Calculated properties

splitting of chemisorbed SiCl3CH3 into adsorbed SiCl2CH3 and a chlorine adatom on Si-terminated CoSi2(111) | r2SCAN+rVV10//rev-vdW-DF2 (remark: not checked against measurements) | reaction energy (each species adsorbed separately): -0.82 eV
the reaction Al(CH3)3F* → Al(CH3)2F* + CH3* on Mo(111) | harmonic transition-state theory on optB88-vdW//rev-vdW-DF2 (remark: the same calculation in rev-vdW-DF2 missed its lab check on barriers; no saddle, as the path falls straight to the products) | log10 of the forward rate constant in s⁻¹ (200 °C): 11.0 | log10 of the forward rate constant in s⁻¹ (300 °C): 11.3 | log10 of the forward rate constant in s⁻¹ (400 °C): 11.5 | log10 of the backward rate constant in s⁻¹ (300 °C, per site at unit coverages): -1.1
I-covered Pt(111) at a coverage of 7.5 I atoms/nm², starting from the clean surface, reaction I(g) → I(surface), 0.80 nm² cell | r2SCAN+rVV10 (remark: this method missed its lab check; a rebuilt layer, which a real surface needn't reach; r2SCAN+rVV10's magnetism here may be an artefact) | mean reaction energy (from zero up to this coverage): -2.48 eV
4H-SiC, B–Cl defect pair (B_C–Cl_C), 4H polytype, charge +2, Cs symmetry, local vibrational mode: the only one, mainly a stretch of Si-B | RPBE at r2SCAN's lattice (remark: may lie within the host's longitudinal optical band) | harmonic wavenumber: 981 cm-1
clean Ru(0001) surface, reaction RuO4 → RuO3* + O* at a full inhibitor layer of benzotriazole (bound by benzotriazole → C6H5N3*; 1.9 per nm²), less one molecule per cell,, 1.57 nm² cell, gas at 10 Pa | transition-state theory on optB88-vdW//r2SCAN+rVV10 (remark: not checked against measurements; from a constrained structure, not a true saddle; its electronic state is in doubt; with estimated vibrations) | log10 of the net rate per site in s⁻¹, ignoring competing reactions (150 °C): 4.3 | log10 of the net rate per site in s⁻¹, ignoring competing reactions (250 °C): 4.2 | log10 of the net rate per site in s⁻¹, ignoring competing reactions (350 °C): 4.1
gas-phase reaction Pb(OtBu)4 → Pb(OtBu)3 + OtBu | a collision-limit estimate on r2SCAN-D4//PBE0-D3(BJ) (remark: not checked against measurements) | log10 of an upper bound on the high-pressure rate constant in s⁻¹ (200 °C): 2.4 | log10 of an upper bound on the high-pressure rate constant in s⁻¹ (300 °C): 5.7 | log10 of an upper bound on the high-pressure rate constant in s⁻¹ (400 °C): 8.0
wurtzite GaN with 25% Sc on the cation sublattice, (0001) film at 0% biaxial strain, one quasi-random Ga36Sc12N48 cell, single domain | r2SCAN+rVV10 (remark: not checked against measurements) | piezoelectric constant e33: 1.52 C/m² | piezoelectric constant e31: -0.53 C/m² | piezoelectric constant e15: -0.27 C/m² | piezoelectric constant e31,f of a clamped film: -1.21 C/m²
OH-terminated amorphous SiO2 (4.1 OH nm⁻²), band of the antisymmetric deformation of SiH3 bonded to O (2 modes per cell) at the reacting site before the step O-H* + O-SiH3* → (O)2SiH2* + H2 (earlier: SiH3(NiPr2) binds at O-H and loses NiPr2 as HNiPr2), 1.5 nm² cell | r2SCAN+rVV10 (remark: such values missed their lab check in r2SCAN+rVV10; one small patch, and a learned potential made the glass) | harmonic wavenumber (intensity-weighted mean): 961 cm-1 | harmonic wavenumber with D in place of H: 694 cm-1
(La,Gd):HfO2, tetragonal P42/nmc, 6.25% La plus 6.25% Gd cation-site substitution with compensating vacancies on 3.12% of O sites, stress-free, one quasi-random Hf28La2Gd2O62 cell | r2SCAN+rVV10 (remark: not checked against measurements; the tetragonal cell is distorted, and is tetragonal only on average) | mean optical permittivity: 4.68
gaseous CH2ClI, name: chloroiodomethane | ωB97M-V//ωB97X-D3(BJ) | I 5p share of the orbital emptied by vertical ionization: 96 % | root-mean-square radius of the orbital emptied by vertical ionization: 1.5 Å
B1-phase ZnO with Cd occupying 50% of cation sites, stress-free, one quasi-random Zn24Cd24O48 cell | HSE06 on r2SCAN+rVV10 geometries (remark: not checked against measurements; an electronic state is unsure) | highest filled level relative to the wurtzite phase's (aligned at the anions): 0.19 eV | lowest empty level relative to the wurtzite phase's (aligned at the anions): 0.02 eV
Ni2P (space group P-62m), r2SCAN structure | r2SCAN + Boltzmann transport with a constant mean free path (remark: not checked against measurements) | transverse orbital magnetoresistance Δρ/ρ (averaged over three axes, with field times mean free path at 100 T nm): 1.8 % | transverse orbital magnetoresistance Δρ/ρ (averaged over three axes, with field times mean free path at 1000 T nm): 50 % | longitudinal orbital magnetoresistance Δρ/ρ (averaged over three axes, with field times mean free path at 100 T nm): 0.88 % | longitudinal orbital magnetoresistance Δρ/ρ (averaged over three axes, with field times mean free path at 1000 T nm): 20 %
reaction Ti(CH2)* → Ti* + CH2* on Si-terminated TiSi(210) (axes b < c < a) | optB88-vdW//rev-vdW-DF2 (remark: the same calculation in rev-vdW-DF2 missed its lab check) | activation barrier from the adsorbed reactant: 0.56 eV
solid Zr(C5Me5)(CH6B)3 (CH6B has SMILES [BH3-]C), molecular crystal, space group P43, 4 formula units per primitive cell | rev-vdW-DF2 (remark: this method missed its lab check on differences between like compounds; this functional's sublimation energies depend on the pseudopotentials) | static sublimation energy (no vibrations): 118.3 kJ/mol | sublimation enthalpy at 298 K (estimated as the static energy minus 2RT): 113.4 kJ/mol | energy to separate the crystal into unrelaxed molecules: 121.0 kJ/mol | energy change of a free molecule on relaxing from its shape in the crystal: -2.7 kJ/mol
regular Si-O bond near the a-La2O3/a-SiO2 interface, 2.7 Å into the amorphous SiO2 from interface 1, total charge 0, reaction: Si-O + H2O → Si-OH + H-O | r2SCAN + transition-state theory with a kT/h prefactor (remark: one path at one site in one model; more than one step, with one saddle converged; not checked against measurements) | log10 of the zero-point-corrected reverse rate per second (at 125 °C): -8.8 | log10 of the zero-point-corrected reverse rate per second (at 400 °C): 0.3
the gas-phase ion-pair formation e⁻ + CH2SiMe3 → CH3Si(CH2)CH3⁺ + CH3⁻ + e⁻, parent molecule: trimethylsilylmethyl radical | r2SCAN-D4//ωB97X-D3(BJ) (remark: not checked against measurements) | thermochemical threshold energy at 0 K: 9.96 eV
TiAl3 (space group I4/mmm), one Cl atom captured by the Ti monovacancy | PBEsol on rescaled r2SCAN geometries (remark: not checked against measurements) | log10 of the vacancies per host atom needed to trap half of the Cl (100 °C): -44.8 | log10 of the vacancies per host atom needed to trap half of the Cl (400 °C): -25.3 | log10 of the vacancies per host atom needed to trap half of the Cl (800 °C): -16.3
gas-phase dissociation HfCl4(py) → HfCl3(py) + Cl, py: pyridine | PBE0-D3(BJ)//ωB97X-D3(BJ) (remark: not checked against measurements) | bond dissociation energy at 0 K: 4.55 eV
clean Si(001)-2×1 having a lone phosphorus atom in the subsurface position just under the site, reaction AsH3(g) → AsH2* + H* (dissociative adsorption) at the two atoms of one dimer (bare Si and bare Si), 2.36 nm² cell | r2SCAN+rVV10 (remark: not checked against measurements) | reaction energy (from the separated reactants to the product): -2.60 eV
aqueous-phase ligand exchange equilibrium [Co(H2O)6]³⁺ + C6H5N3 ⇄ [Co(C6H5N3)(H2O)5]³⁺ + H2O, ligand, in any protonation state: benzotriazole | LC-ωPBE-D3(BJ)/SMD//B3LYP-D4 with no outer waters (remark: the same calculation in ωB97M-V/SMD missed its lab check; the method's mean absolute error on like measurements is 8.8 log units) | log10 of the binding constant at 25 °C: 7.5
RhSi (space group Pnma), interstitial H atom, under 1 bar of H2, if no compound forms | PBEsol on rescaled r2SCAN geometries (remark: not checked against measurements) | log10 of the solubility in H atoms per host atom (100 °C): -10.1 | log10 of the solubility in H atoms per host atom (400 °C): -7.2 | log10 of the solubility in H atoms per host atom (800 °C): -5.7
amorphous Al2O3 with 7.2 OH per nm², reaction EtOH → OEt* + H* (by O-H scission; EtOH = ethanol), 1.11 nm² cell | ωB97M-V//r2SCAN+rVV10 (remark: not checked against measurements; one patch of a glass that a learned potential made; the product is barely a minimum; the slab has a lower form) | reaction energy (from the separated reactants to the adsorbed products): -0.56 eV
wurtzite AlN (space group P63mc), Tc on Al's site, in its lowest form at each charge | DD-r2SCAN (remark: not checked against measurements) | lowest principal value of the elastic dipole (positive if it expands the crystal) (charge +2, Fermi level at the valence band top): 1.1 eV | middle principal value of the elastic dipole (positive if it expands the crystal) (charge +2, Fermi level at the valence band top): 1.1 eV | highest principal value of the elastic dipole (positive if it expands the crystal) (charge +2, Fermi level at the valence band top): 14.6 eV
aqueous cleavage of the Si-O bond of Si(OH)3-OCH3 (a cluster model of deposited SiO2) by acid hydrolysis with H3O⁺, 3 further explicit waters, etchant at 1 mol/L, associative path | DLPNO-CCSD(T)/CBS//B3LYP-D4 plus ωB97M-V/SMD solvation (remark: this method missed its lab check; the change with temperature is unreliable; probably too high, as the hydronium must stay beside the bond) | log10 of the Eyring rate per bond in s⁻¹ (80 °C, 1 mol/L of etchant): 0.6 | log10 of the Eyring rate per bond in s⁻¹ (160 °C, 1 mol/L of etchant): 0.9